DFT results

PBEsol+DMFT run on Y2Co3Ge in P63/mmc, (10-10) surface, 4.5 Å film finished: highest long-lived on-site d-electron moment in the paramagnetic (PM) phase = 0.968 μ_B, max. instantaneous d moment = 1.578 μ_B, quasi-particle mass in units of the bare band mass = 2.182